Compound & Space group & System & Functional & Remark & Result \\
\hline
C4 Cr1 & P4/mnc, tetragonal & - & SCAN+rVV10 & - & net magnetization 0.54 μB/atom \\
Pt1 Se8 Ti3 & P-3m1, trigonal & - & rVV10 & - & stiffness matrix element C33 42.39 GPa; stiffness matrix element C44 13.85 GPa; Hill-averaged Poisson ratio 0.264 \\
Mg2 O3 Zn1 & P3m1, trigonal & at a pressure of 12 GPa & r2SCAN & - & unit-cell parameter a 3.393 angstrom; cell length c 12.43 angstrom; mass density 4.340 g/cm^3; average nearest-neighbour interatomic distance 1.959 angstrom; shortest Mg–neighbor distance in the first coordination shell 1.959 angstrom; first-shell Mg bond distance (max.) 2.084 angstrom \\
Ca2 Co4 Ge4 Lu1 Y1 & C2/m, monoclinic & - & N12 & - & near-Fermi-level density of states (DOS, window half-width ≈ 0.4 eV) 0.822 states/eV per atom \\
gamma-CuTi-type TiAg & - & +2.4% shear deformation between [100] and [001] & r2SCAN & without LO-TO splitting & highest phonon wavenumber at q = 0 (without LO–TO splitting) 302 cm^-1 \\
CoSi (cobalt monosilicide) & Pnma, orthorhombic & +1% uniaxial deformation along [010], cell otherwise fixed & OFR2 & - & computed bandgap 0.00 eV \\
ordered Y2In0.5Al0.5 & P-6m2, hexagonal & lattice fixed to that of Sc4InAl & HSE12 & without LO-TO splitting & highest phonon wavenumber at q = 0 (without LO–TO splitting) 321 cm^-1 \\
ordered Si0.5Ge0.5 & Cm, monoclinic & at a pressure of 3 GPa & HSE06 & - & cell volume per atom 20.7 Å³ per atom \\
Mg2 O8 Sb2 Sr1 & R-3, rhombohedral & - & r²SCAN+D3(BJ) & - & cell volume per atom 13.0 Å³ per atom \\
Ga6 La1 Pd1 & P4/mmm, tetragonal & - & r2SCAN & doubtful & near-Fermi-level density of states (DOS, window half-width ≈ 0.2 eV) 0.275 states/eV per atom \\
Ac1 Al1 F6 & R-3m, rhombohedral & at a pressure of 8 GPa & r²SCAN0 & - & computed bandgap 11.74 eV \\
Al1 Co1 Ir1 Zr1 & F-43m, cubic & under biaxial strain of -1.2% in the (001) plane & r2SCAN & - & frequency of the lowest Γ-point optical mode (negative values denote imaginary frequencies) 165.1 cm^-1 \\
BClBrI & P21/m & at 1 GPa & LDA & - & frequency of the lowest Γ-point optical mode (negative values denote imaginary frequencies) 33.94 cm^-1 \\
C2 Mo1 Si1 & R3m, rhombohedral & - & r2SCAN & - & computed bandgap 0.00 eV \\
epsilon-tricobalt nitride & - & - & PBEsol & - & near-Fermi-level density of states (DOS, window half-width ≈ 0.2 eV) 1.201 states/eV per atom; spin polarization near the Fermi level -43.38 %; maximum spin magnetic moment on a single atom 0.841 μ_B \\
hcp metallic rhodium & P63/mmc, hexagonal & at a pressure of 12 GPa & LDA & - & ρ0λ along c 2.552 10⁻¹⁶ Ω m² \\